compound; symmetry; case; theory; ΔE_ads of H* (DFT, BEEF-vdW) [eV]
MoTi₇N₈; No. 225; (100)-oriented surface; BEEF-vdW, on RPBE's structures; -0.28